| crystal | space group | system | experiment | method | result |
|---|---|---|---|---|---|
| Zn2AlO2N | Cmc21 | - | - | HSE06+D3 | E_f -1.61 eV per atom |
| BaGa2Pd3(11-22) | P6/mmm | - | - | r2SCAN | work function φ 3.46 eV |
| Cd7Cu16O32Pd | I-4 | - | - | r2SCANh | volume 10.5 Å³/atom |
| Ba9Sc2Si6O24 | R-3 | neutral O vacancy, O-rich | - | r2SCAN | formation energy 5.80 eV |
| Cs2PdS8 | I4_1/acd | - | - | r2SCAN+rVV10 | net magnetization 0.00 μB per atom |
| Cr2Ge3Ti3 | P6_3/mcm | - | - | PBEsol | net magnetization 0.00 μB per atom |
| Cu2HgGeTeS3 | Cm | - | - | r2SCANh | band gap calculated with the r2SCANh hybrid functional 0.75 eV |
| 1T-PtSe2 | P-3m1 | - | PtSe2 (1T, P-3m1): band gap 0.62 eV (film, bilayer, scanning tunneling spectroscopy) | HSE06 | calculated bandgap 0.00 eV |
| Fe4Pt | I4/m | (310) surface | - | r2SCAN | work function φ 4.80 eV |
| AuBi8Ga15P8 | C2 | - | - | r2SCAN+rVV10 | volume 25.0 Å³/atom |
| CaPtSi3 | I4mm | - | - | r2SCAN | incompressibility 112 GPa |
| Ga2O6Sr3 | C2/m | - | - | HSE06 with spin-orbit coupling where it matters, at 300 K | conduction-band DOS effective mass from HSE06 0.36 mₑ |
| IrNiO4 | Cmmm | point defect V_O^0 | - | r2SCAN | change in total supercell magnetisation on introducing a vacancy 1.89 Bohr magnetons |
| PPt8Si2 | C2/m | - | - | r2SCAN | ρ 16.64 g/cm3; energy above the convex hull of competing phases 113 meV/atom; E_coh per atom 5.75 eV per atom; density of states at the Fermi level 0.40 per eV per atom |
| BaRh2Zn3 | P6/mmm | - | - | r2SCAN+rVV10 | volume 18.6 Å³/atom |
| C2NTa4 | R-3m | - | - | r2SCAN | E_f -0.82 eV per atom |
| Al3EuPd2(21-31) | P6/mmm | - | - | r2SCAN | surface energy γ 1.32 J m⁻² |
| CsSbSe2 | P2_1/c | - | - | HSE06 | calculated direct band gap 2.19 eV; calculated band gap with SOC 1.89 eV |
| CaNb3O6 | Immm | - | - | r2SCAN+rVV10 | volume 12.1 Å³/atom |
| Ba2O5Y2 | C2/m | point defect Fe_i | - | the study of a defect (r2SCAN, against HSE06's band edges) | ΔH_f of the defect at E_F = E_VBM + E_g/2 in its most favorable growth limit 1.81 eV; energy to form the interstitial from its elemental reservoir at a mid-gap Fermi level 1.81 eV |
| CuP2 | P2_1/c | - | - | r2SCAN+rVV10 | incompressibility 103 GPa |
| Au3BiN20O56(101) | P-1 | - | - | r2SCAN+rVV10 | surface energy γ 0.23 J m⁻² |
| Ba4TiBi4 | P-43n | - | - | r2SCAN+rVV10 | incompressibility 32 GPa |
| Mg4O3(OH)2 | P-3m1 | - | - | r2SCAN+rVV10 | incompressibility 104 GPa |